Relaxed structures from a DFT study of interstitial O at the threading screw (c-type) dislocation in AlN (P63mc)

They can include metastable forms and reference structures, such as a clean host or a free molecule. Learned potentials proposed many of the starting structures, and made any amorphous part.

The defect in the dipole's cell (Al336N336O), relaxed in r2SCAN:
673
Lattice="17.0646 -18.8737 2.4891 20.2065 18.8737 -2.4891 0 0 9.9566" pbc="T T T"
N 26.647 11.682 -1.415
N 17.378 11.675 -1.314
N 15.839 14.334 -1.277
N 20.463 11.693 -1.195
N 23.556 11.695 -1.23
N 18.914 14.407 -1.081
Al 14.23 9.893 -1.016
N 22.013 14.404 -1.038
Al 26.673 9.88 -0.873
Al 15.801 7.225 -0.821
Al 25.114 7.193 -0.75
Al 17.354 9.884 -0.757
Al 15.797 12.543 -0.804
N 20.456 17.108 -0.779
Al 23.563 9.889 -0.688
Al 25.123 12.579 -0.671
Al 17.346 4.506 -0.558
Al 18.901 7.191 -0.646
Al 22.008 7.19 -0.622
Al 20.456 9.888 -0.648
Al 18.903 12.586 -0.609
Al 22.012 12.585 -0.565
Al 20.451 4.497 -0.471
Al 23.567 4.493 -0.53
Al 17.343 15.275 -0.484
Al 20.458 15.278 -0.373
Al 18.899 1.81 -0.238
Al 22.009 1.807 -0.235
N 34.368 1.813 -0.234
N 4.916 4.51 -0.106
N 31.141 1.816 0.049
Al 1.805 0.887 0.098
Al 4.902 0.886 0.095
Al 35.959 0.885 0.15
N 7.982 4.62 0.097
Al 14.114 -0.921 0.196
N 9.337 2.08 0.176
N 32.828 4.507 0.215
Al 26.535 -0.931 0.25
Al 7.944 0.93 0.253
Al 32.767 0.9 0.281
N 9.599 7.215 0.402
Al 15.764 -3.58 0.49
Al 25.064 -3.597 0.505
Al 6.457 3.6 0.483
N 11.157 9.906 0.547
N 11.068 -4.503 0.601
Al 29.649 -1.464 0.629
N 11.16 4.511 0.588
N 29.766 -4.506 0.69
Al 11.065 1.503 0.673
N 29.701 4.505 0.673
Al 12.665 -3.528 0.823
Al 7.98 6.354 0.808
N 12.709 7.213 0.762
Al 26.593 -6.351 0.888
Al 28.057 -3.774 0.926
Al 31.304 3.53 0.903
Al 9.45 3.777 0.884
N 28.186 7.194 0.878
N 14.258 9.911 0.887
N 12.874 1.967 1.036
N 26.634 9.879 1.027
N 7.982 -4.486 1.059
N 31.455 -1.935 1.083
N 26.596 4.513 1.107
N 14.28 4.559 1.096
N 15.816 7.216 1.08
N 25.075 7.197 1.145
N 17.363 9.901 1.142
N 15.81 12.605 1.09
Al 11.132 -6.287 1.179
N 9.567 -1.735 1.227
N 28.119 1.814 1.25
Al 11.118 6.311 1.168
N 23.541 9.899 1.212
N 25.095 12.597 1.232
Al 9.574 -8.993 1.319
Al 29.736 -6.292 1.282
N 17.343 4.477 1.342
Al 29.78 6.282 1.28
N 18.9 7.184 1.254
N 21.992 7.187 1.279
Al 12.673 9.006 1.321
N 20.452 9.896 1.252
N 18.91 12.609 1.29
N 22.002 12.604 1.334
N 4.907 -4.475 1.352
N 20.439 4.474 1.43
N 23.533 4.48 1.373
N 17.362 15.316 1.408
Al 9.568 -3.617 1.514
N 6.435 -1.774 1.533
Al 28.223 8.982 1.466
Al 14.223 11.701 1.486
N 20.459 15.305 1.524
Al 8.02 -6.301 1.553
Al 31.324 -3.635 1.643
N 15.766 1.751 1.576
N 25.054 1.782 1.55
Al 12.703 3.686 1.558
Al 28.183 3.666 1.573
Al 14.235 6.349 1.577
Al 26.653 6.313 1.634
Al 15.787 9.012 1.627
N 3.356 -1.768 1.677
N 34.391 -1.746 1.672
N 18.875 1.77 1.663
N 21.977 1.771 1.667
Al 25.104 8.989 1.718
Al 26.656 11.652 1.668
Al 17.333 6.299 1.814
Al 18.895 8.989 1.804
Al 22.002 8.99 1.836
Al 17.345 11.69 1.761
Al 23.558 11.685 1.848
Al 15.778 14.39 1.762
Al 6.473 -3.609 1.921
Al 15.77 3.609 1.913
Al 25.1 3.615 1.948
Al 20.444 6.293 1.91
Al 23.551 6.297 1.856
Al 20.451 11.687 1.88
N 17.295 -0.929 1.985
N 20.409 -0.923 1.97
N 23.495 -0.929 1.993
N 1.801 0.927 1.998
N 4.906 0.932 2
N 35.951 0.933 2.043
Al 18.895 14.384 1.998
Al 22.009 14.38 2.039
Al 3.364 -3.599 2.084
N 14.091 -0.974 2.115
N 26.492 -0.927 2.106
N 7.95 0.944 2.118
Al 29.402 0.865 2.087
Al 18.88 3.602 2.07
Al 21.991 3.602 2.08
Al 7.886 -0.883 2.228
Al 10.671 -0.71 2.207
Al 14.134 0.948 2.185
Al 26.538 0.904 2.22
N 32.747 0.968 2.199
N 18.87 -14.374 2.336
N 18.864 -3.611 2.252
N 21.974 -3.614 2.266
Al 32.727 -0.955 2.283
Al 4.898 -0.909 2.342
N 29.44 -0.853 2.287
Al 17.311 0.911 2.331
Al 23.521 0.912 2.339
Al 20.453 17.073 2.29
N 15.745 -14.374 2.431
N 20.424 -6.296 2.433
N 15.748 -3.617 2.385
N 25.078 -3.622 2.411
Al 1.804 -0.907 2.387
Al 35.954 -0.906 2.391
Al 20.424 0.911 2.358
N 10.979 1.007 2.438
N 6.475 3.625 2.389
N 17.314 -11.688 2.516
N 20.426 -11.678 2.485
N 18.871 -8.99 2.518
N 17.315 -6.3 2.488
N 23.538 -6.304 2.529
N 23.523 -11.643 2.605
N 15.764 -9.003 2.631
N 21.978 -8.978 2.55
N 14.199 -11.679 2.694
N 25.098 -8.991 2.733
N 14.206 -6.339 2.689
N 12.636 -3.68 2.728
Al 15.736 -1.767 2.723
Al 18.858 -1.781 2.657
Al 21.955 -1.783 2.667
Al 3.355 1.784 2.68
N 9.554 3.703 2.743
N 8.026 6.333 2.708
N 26.643 -6.316 2.788
N 28.154 -3.653 2.788
Al 25.014 -1.786 2.771
Al 6.438 1.789 2.778
Al 34.392 1.763 2.796
N 31.297 3.694 2.8
Al 17.318 -15.293 2.882
Al 20.423 -15.293 2.859
N 12.642 -8.993 2.886
Al 20.418 -4.48 2.905
Al 28.062 -1.78 2.899
Al 18.875 -12.597 3.035
N 11.076 -11.68 2.996
Al 17.322 -4.48 2.962
Al 23.516 -4.486 2.986
Al 9.494 1.857 3.047
Al 4.908 4.487 2.97
Al 14.209 -15.297 3.052
Al 15.773 -12.598 3.138
Al 21.97 -12.585 3.081
Al 17.331 -9.9 3.144
Al 20.424 -9.888 3.106
Al 18.876 -7.186 3.067
Al 21.969 -7.178 3.093
N 11.085 -6.303 3.08
N 11.159 6.286 3.068
Al 23.512 -9.868 3.222
N 9.535 -8.99 3.217
Al 15.787 -7.207 3.191
N 29.779 -6.247 3.185
Al 14.24 -4.539 3.174
Al 7.978 4.529 3.228
N 29.736 6.299 3.181
N 12.71 8.983 3.222
Al 14.228 -9.894 3.326
Al 25.065 -7.194 3.274
Al 26.591 -4.507 3.264
Al 12.724 -1.958 3.315
Al 32.895 4.535 3.26
Al 12.669 -12.59 3.381
N 9.427 -3.723 3.383
Al 31.397 1.963 3.378
N 28.06 3.754 3.44
N 28.193 8.99 3.366
N 14.268 11.686 3.384
Al 26.634 -9.868 3.475
Al 12.679 -7.204 3.477
N 7.959 -6.329 3.454
N 12.67 3.53 3.455
N 14.249 6.279 3.471
N 26.602 6.34 3.535
Al 9.566 7.201 3.473
N 15.809 8.983 3.526
Al 11.123 -9.899 3.623
Al 28.188 -7.171 3.586
N 31.318 -3.472 3.569
N 25.081 8.999 3.618
Al 11.125 9.9 3.625
N 26.639 11.671 3.569
N 15.877 14.356 3.647
Al 11.102 -4.515 3.667
Al 11.075 4.504 3.686
Al 29.755 4.5 3.746
N 17.348 6.272 3.713
N 18.911 8.973 3.703
N 22 8.984 3.738
N 17.382 11.671 3.656
N 23.554 11.7 3.748
Al 9.569 -7.21 3.838
Al 29.712 -4.449 3.761
N 6.433 -3.574 3.83
N 10.965 -1.368 3.801
N 29.624 1.438 3.755
N 15.785 3.566 3.803
N 20.445 6.273 3.81
N 23.534 6.28 3.759
N 20.465 11.69 3.782
N 25.069 3.581 3.859
Al 12.663 7.198 3.851
Al 28.218 7.2 3.947
N 18.932 14.393 3.899
N 22.022 14.404 3.94
N 3.346 -3.571 3.984
N 18.884 3.574 3.969
N 21.981 3.572 3.98
Al 14.227 9.891 3.965
N 7.908 -0.865 4.074
N 14.124 0.868 4.099
N 26.548 0.873 4.081
Al 14.198 4.492 4.15
Al 26.665 9.876 4.109
Al 7.971 -4.595 4.175
Al 9.29 -2.054 4.207
N 4.887 -0.874 4.241
N 32.788 -0.85 4.213
N 17.307 0.878 4.224
N 23.518 0.877 4.241
Al 27.954 2.059 4.211
Al 26.604 4.599 4.233
Al 15.777 7.195 4.156
Al 25.089 7.222 4.232
Al 17.347 9.877 4.218
Al 15.812 12.556 4.154
N 20.501 17.106 4.191
N 1.803 -0.876 4.284
N 35.967 -0.867 4.281
N 20.424 0.88 4.257
Al 12.457 1.768 4.255
Al 18.888 7.186 4.33
Al 20.451 9.886 4.33
Al 23.554 9.898 4.292
Al 25.123 12.583 4.308
Al 4.906 -4.502 4.431
Al 17.314 4.495 4.417
Al 21.995 7.194 4.357
Al 18.908 12.577 4.37
Al 22.013 12.586 4.413
Al 20.433 4.497 4.507
Al 23.537 4.504 4.452
Al 17.378 15.271 4.489
N 15.804 -1.823 4.619
N 18.89 -1.811 4.556
N 22 -1.812 4.568
Al 31.246 -1.809 4.61
N 3.386 1.812 4.58
Al 15.707 1.805 4.596
Al 20.474 15.277 4.6
Al 6.437 -1.807 4.67
N 25.135 -1.814 4.676
Al 34.383 -1.791 4.692
N 6.523 1.812 4.679
Al 18.861 1.808 4.733
Al 21.977 1.808 4.748
Al 25.069 1.818 4.676
N 34.461 1.825 4.692
N 17.315 -15.26 4.781
N 20.429 -15.26 4.76
N 20.438 -4.499 4.806
N 28.231 -1.884 4.843
Al 3.354 -1.806 4.761
N 14.196 -15.258 4.947
N 18.878 -12.578 4.935
N 17.329 -4.507 4.861
N 23.561 -4.501 4.89
N 9.704 1.86 4.904
N 4.941 4.5 4.872
N 15.762 -12.576 5.038
N 21.987 -12.568 4.982
N 17.328 -9.897 5.044
N 20.435 -9.883 5.007
N 18.882 -7.195 4.967
N 21.993 -7.186 4.994
Al 20.439 -0.882 5.049
N 23.543 -9.872 5.121
N 15.787 -7.229 5.09
N 14.266 -4.616 5.069
N 12.915 -2.076 5.148
Al 17.346 -0.881 5.057
Al 23.544 -0.878 5.08
Al 1.828 0.887 5.076
Al 4.94 0.883 5.084
Al 36.006 0.887 5.12
N 8.06 4.519 5.118
Al 17.312 -17.091 5.188
N 14.211 -9.879 5.224
N 25.107 -7.198 5.171
N 26.681 -4.511 5.16
Al 14.306 -0.925 5.222
Al 26.661 -0.84 5.164
Al 8.133 0.925 5.182
N 31.563 2.046 5.205
N 32.903 4.601 5.16
N 12.654 -12.538 5.274
Al 18.886 -3.578 5.331
Al 21.987 -3.58 5.343
O 29.513 -1.225 5.329
Al 32.969 0.924 5.318
Al 18.875 -14.395 5.413
N 26.671 -9.878 5.373
N 12.65 -7.208 5.379
N 9.611 7.199 5.37
Al 15.772 -14.397 5.508
N 11.092 -9.889 5.524
N 28.24 -7.184 5.485
Al 20.431 -6.277 5.512
Al 15.79 -3.595 5.451
Al 25.089 -3.582 5.503
Al 6.481 3.582 5.477
N 11.156 9.886 5.524
Al 17.332 -11.699 5.593
Al 20.426 -11.687 5.563
Al 18.881 -8.987 5.595
Al 21.974 -8.975 5.631
Al 17.338 -6.287 5.562
Al 23.532 -6.279 5.611
N 11.09 -4.504 5.566
Al 29.838 1.407 5.641
N 11.18 4.506 5.579
N 29.74 4.498 5.649
Al 23.513 -11.668 5.692
Al 15.795 -9.005 5.711
N 9.54 -7.201 5.739
N 29.832 -4.464 5.67
Al 11.187 -1.497 5.651
N 12.706 7.196 5.748
Al 14.236 -11.677 5.768
Al 25.079 -8.985 5.812
Al 14.267 -6.35 5.782
Al 9.582 3.532 5.804
Al 8.019 6.297 5.778
N 28.189 7.204 5.848
Al 26.633 -6.297 5.858
Al 12.8 -3.772 5.857
Al 28.184 -3.6 5.883
Al 31.437 3.73 5.946
N 14.261 9.885 5.864
Al 12.679 -8.998 5.964
N 9.38 -1.96 6.019
N 28.035 1.933 6.032
N 14.269 4.489 6.032
N 26.646 9.899 6.009
Al 11.125 -11.684 6.081
Al 11.131 -6.304 6.145
N 7.971 -4.551 6.079
N 26.615 4.544 6.135
N 15.811 7.19 6.052
N 25.08 7.209 6.132
N 17.374 9.87 6.117
N 15.856 12.53 6.054
N 12.685 1.741 6.197
Al 11.115 6.288 6.158
Al 29.781 6.293 6.245
N 18.906 7.175 6.232
N 20.458 9.891 6.232
N 23.546 9.905 6.192
N 25.108 12.608 6.207
Al 9.576 -8.995 6.295
Al 29.746 -6.268 6.265
N 4.909 -4.469 6.33
N 17.345 4.477 6.32
N 21.998 7.183 6.258
Al 12.674 8.99 6.3
N 18.923 12.594 6.272
N 22.012 12.604 6.313
N 20.447 4.471 6.408
N 23.545 4.47 6.352
Al 28.231 8.992 6.444
N 17.385 15.295 6.399
Al 9.548 -3.679 6.539
N 31.622 -1.812 6.491
N 15.816 1.778 6.5
Al 12.682 3.622 6.487
Al 14.23 6.303 6.53
Al 14.239 11.673 6.453
N 20.477 15.304 6.5
Al 8.015 -6.341 6.556
N 34.534 -1.772 6.591
N 6.488 -1.744 6.566
N 25.124 1.74 6.575
N 18.896 1.771 6.635
N 22.004 1.765 6.65
Al 28.201 3.653 6.575
Al 26.661 6.335 6.632
Al 15.789 8.99 6.6
Al 26.68 11.685 6.646
Al 31.394 -3.663 6.663
N 3.383 -1.765 6.662
Al 25.112 9.002 6.7
Al 17.37 11.648 6.741
Al 17.337 6.296 6.792
Al 23.559 6.293 6.835
Al 18.905 8.976 6.783
Al 22.01 8.988 6.815
Al 23.571 11.691 6.826
Al 15.86 14.268 6.778
Al 6.482 -3.603 6.9
N 20.448 -0.924 6.949
Al 15.778 3.612 6.89
Al 25.119 3.6 6.927
Al 20.45 6.289 6.889
Al 20.464 11.682 6.86
N 17.345 -0.928 6.963
N 23.572 -0.934 6.972
N 1.834 0.929 6.977
N 4.952 0.934 6.979
N 36.008 0.935 7.027
Al 18.889 3.602 7.045
Al 18.921 14.374 6.975
Al 22.026 14.38 7.017
N 17.34 -17.058 7.087
Al 3.373 -3.596 7.066
N 26.791 -0.981 7.078
N 14.302 -0.938 7.086
Al 30.221 -0.804 7.109
N 8.159 0.98 7.103
Al 22.002 3.597 7.062
N 18.883 -3.611 7.232
N 21.995 -3.614 7.242
Al 8.119 -0.943 7.172
Al 11.572 0.725 7.177
Al 14.361 0.889 7.196
Al 26.768 0.944 7.188
N 32.972 0.943 7.179
N 18.886 -14.374 7.314
Al 4.942 -0.906 7.325
Al 33.082 -0.884 7.322
Al 17.352 0.913 7.305
Al 20.448 0.91 7.337
Al 23.566 0.908 7.322
Al 20.487 17.068 7.279
N 15.771 -14.365 7.408
N 20.434 -6.298 7.412
N 15.773 -3.62 7.357
N 25.113 -3.624 7.394
N 11.278 -0.992 7.409
Al 1.837 -0.905 7.366
Al 36.034 -0.905 7.375
N 29.962 0.931 7.404
N 6.497 3.621 7.373
N 17.326 -11.684 7.494
N 20.438 -11.683 7.464
N 18.879 -8.991 7.496
N 21.988 -8.987 7.53
N 17.326 -6.302 7.464
N 23.547 -6.302 7.51
N 23.547 -11.676 7.588
N 15.774 -8.993 7.611
Al 18.892 -1.781 7.638
Al 21.998 -1.783 7.643
N 14.222 -11.648 7.668
N 25.102 -9.003 7.708
N 14.223 -6.325 7.683
N 26.653 -6.342 7.747
N 12.695 -3.695 7.716
Al 15.811 -1.784 7.744
Al 25.13 -1.77 7.715
Al 3.385 1.785 7.656
Al 6.511 1.771 7.713
N 9.611 3.685 7.71
N 8.038 6.34 7.67
Al 20.439 -15.294 7.837
N 28.213 -3.699 7.759
Al 34.469 1.793 7.821
N 31.336 3.66 7.814
Al 17.336 -15.292 7.86
N 12.647 -8.983 7.864
Al 17.338 -4.485 7.937
Al 20.433 -4.48 7.883
Al 14.237 -15.281 8.013
Al 18.884 -12.597 8.014
N 11.09 -11.666 7.983
Al 18.883 -7.187 8.045
N 11.09 -6.277 8.046
Al 23.533 -4.48 7.97
Al 12.756 -1.849 8.018
Al 4.921 4.48 7.951
Al 15.784 -12.589 8.113
Al 21.982 -12.595 8.062
Al 17.337 -9.897 8.124
Al 20.43 -9.891 8.085
Al 21.977 -7.182 8.072
Al 31.366 1.801 8.107
N 11.163 6.305 8.059
N 29.739 6.273 8.146
Al 23.523 -9.889 8.198
N 9.54 -8.971 8.196
Al 15.799 -7.201 8.179
Al 25.07 -7.206 8.246
N 29.779 -6.302 8.164
Al 14.27 -4.523 8.201
Al 26.61 -4.543 8.219
Al 8.006 4.541 8.157
N 12.712 8.99 8.2
Al 14.239 -9.876 8.307
Al 28.143 -1.962 8.318
Al 9.521 1.962 8.298
Al 32.913 4.506 8.281
N 28.197 8.977 8.344
Al 12.706 -12.54 8.368
N 9.579 -3.521 8.437
N 12.823 3.728 8.357
N 14.29 6.333 8.432
N 14.264 11.68 8.356
Al 26.634 -9.887 8.45
Al 12.683 -7.193 8.45
N 8 -6.271 8.451
N 31.45 -3.783 8.507
N 28.205 3.522 8.479
N 26.645 6.28 8.525
Al 9.567 7.201 8.456
N 15.82 9 8.502
Al 11.126 -9.884 8.604
Al 28.185 -7.196 8.567
Al 11.146 4.517 8.645
N 25.096 8.984 8.597
Al 11.121 9.889 8.603
Al 11.174 -4.497 8.664
N 29.893 -1.419 8.748
Al 29.811 4.484 8.736
N 17.362 6.281 8.694
N 23.549 6.27 8.734
N 18.916 8.977 8.685
N 22.006 8.982 8.716
Al 9.586 -7.19 8.829
Al 29.767 -4.52 8.753
N 6.465 -3.559 8.791
N 11.283 1.376 8.777
N 15.818 3.579 8.8
N 25.098 3.559 8.819
N 20.456 6.273 8.789
Al 12.68 7.211 8.818
N 18.906 3.575 8.945
Al 28.233 7.186 8.936
N 3.367 -3.569 8.964
N 14.341 0.87 9.044
N 22.001 3.571 8.96
Al 8.053 -4.486 9.133
N 8.127 -0.861 9.087
N 26.728 0.843 9.101
Al 14.28 4.598 9.149
Al 31.587 -2.048 9.211
Al 9.792 -1.764 9.246
N 4.945 -0.873 9.218
N 32.993 -0.858 9.162
N 17.364 0.879 9.204
N 20.451 0.88 9.235
N 23.561 0.873 9.216
Al 12.959 2.059 9.18
Al 26.678 4.495 9.181
N 1.83 -0.876 9.265
N 36.011 -0.876 9.276
Al 28.344 1.799 9.308
Al 4.938 -4.491 9.406
N 18.859 -1.809 9.538
N 21.966 -1.815 9.539
Al 6.545 -1.8 9.586
N 15.724 -1.808 9.646
N 25.042 -1.831 9.605
N 3.357 1.814 9.555
N 6.445 1.828 9.609
Al 15.813 1.811 9.636
Al 25.154 1.8 9.605
N 20.443 -15.259 9.736
Al 3.392 -1.804 9.733
Al 34.459 -1.805 9.734
N 17.33 -15.256 9.761
N 17.303 -4.5 9.84
N 20.421 -4.499 9.783
N 14.221 -15.248 9.918
N 18.88 -12.574 9.913
N 18.87 -7.191 9.946
N 23.531 -4.511 9.868
N 12.543 -1.856 9.876
N 15.766 -12.568 10.014
N 21.99 -12.575 9.962
N 17.321 -9.887 10.023
N 20.43 -9.884 9.986
N 21.98 -7.191 9.971
Al 17.306 -0.879 10.046
Al 20.416 -0.883 10.025
Al 23.505 -0.885 10.045
N 23.534 -9.882 10.095
N 15.761 -7.199 10.076
N 25.08 -7.232 10.145
N 26.59 -4.627 10.109
N 14.186 -4.516 10.092
N 27.914 -2.097 10.135
Al 17.347 -17.085 10.171
N 14.205 -9.878 10.206
N 12.661 -12.559 10.268
N 12.635 -7.199 10.348
Al 18.868 -3.577 10.309
Al 21.968 -3.58 10.321
Al 18.886 -14.391 10.392
N 26.665 -9.885 10.353
Al 15.784 -14.386 10.484
Al 20.428 -11.688 10.541
N 11.09 -9.892 10.502
N 28.22 -7.204 10.471
Al 17.325 -6.279 10.545
Al 20.422 -6.277 10.49
Al 17.332 -11.691 10.572
Al 18.877 -8.984 10.574
Al 21.97 -8.978 10.606
Al 23.52 -6.288 10.584
Al 23.517 -11.673 10.662
Al 15.783 -8.989 10.691
N 9.542 -7.195 10.726
Al 14.237 -11.678 10.753
Al 25.067 -9.002 10.789
Al 14.226 -6.296 10.754
Al 12.675 -8.99 10.942
Al 11.125 -11.691 11.053
N 17.307 -17.06 12.072
